| compound | symmetry | functional | frequency of the lowest Γ-point optical mode (negative values denote imaginary frequencies) [cm^-1] |
|---|---|---|---|
| Ca3Mg3In2 | P-62m, No. 189 | PBEsol | 68.78 |
| HgZnS2 | Cm | PBEsol | 24.73 |